Calculated properties

At the DFT (r2SCAN) level, a (010)-oriented LiLa2ReO6 surface (P21/c) (O-terminated, with O beneath) shows a γ_surf of 0.94 J/m2.